Relaxed structures from a DFT study of a free-standing (111) film of 5 cation layers cut from cubic (fluorite, Fm-3m) CeO2; at +2% biaxial strain, bare

They can include metastable forms, forms that only their symmetry keeps from distorting, and reference structures, such as a clean host or a free molecule. Many lattices were held, and may come from another functional. Learned potentials proposed many of the starting structures, and made any amorphous part.

A bulk crystal (CeO2), relaxed in r2SCAN+rVV10 with the lattice of the film's plane held:
{"group": "R-3m", "cell": {"a": 3.914, "c": 9.191}, "sites": [["Ce", "3a", 0, 0, 0], ["O", "6c", 0, 0, 0.2507]]}

A film (20 Ce and 40 O atoms), relaxed in r2SCAN+rVV10:
60
Lattice="7.8282 0 0 3.9141 6.7794 0 0 0 27.7" pbc="T T F"
O 3.909 0.001 7.027
O 7.82 0.001 7.025
O 5.873 3.392 7.026
O 9.776 3.387 7.026
Ce 1.953 1.133 7.741
Ce 5.868 1.127 7.741
Ce 3.909 4.523 7.743
Ce 7.82 4.516 7.74
O 3.91 2.263 8.509
O 7.823 2.257 8.512
O 9.781 5.648 8.51
O 5.863 5.651 8.511
O 1.953 1.131 10.005
O 5.865 1.129 10.005
O 3.909 4.52 10.006
O 7.821 4.519 10.004
Ce 3.909 2.26 10.783
Ce 7.823 2.26 10.783
Ce 5.866 5.65 10.783
Ce 9.779 5.649 10.783
O 3.908 -0.001 11.543
O 7.823 0.001 11.543
O 5.866 3.389 11.543
O 9.779 3.39 11.543
O 3.909 2.26 13.091
O 7.823 2.26 13.092
O 5.866 5.649 13.091
O 9.78 5.649 13.091
Ce 3.909 0 13.85
Ce 7.823 0 13.85
Ce 5.866 3.39 13.85
Ce 9.78 3.39 13.85
O 1.952 1.13 14.609
O 5.866 1.13 14.609
O 3.909 4.52 14.609
O 7.823 4.519 14.609
O 3.909 0 16.157
O 7.823 0.001 16.157
O 5.865 3.389 16.157
O 9.78 3.39 16.157
Ce 1.951 1.129 16.917
Ce 5.866 1.13 16.917
Ce 3.909 4.519 16.917
Ce 7.823 4.52 16.917
O 3.907 2.258 17.696
O 7.823 2.261 17.696
O 5.865 5.648 17.695
O 9.781 5.65 17.695
O 1.949 1.127 19.189
O 5.868 1.13 19.189
O 3.909 4.52 19.19
O 7.825 4.522 19.19
Ce 3.907 2.255 19.96
Ce 7.826 2.261 19.959
Ce 5.866 5.645 19.958
Ce 9.784 5.653 19.958
O 3.911 0.006 20.674
O 5.868 3.391 20.674
O 9.78 3.385 20.673
O 11.734 6.778 20.675
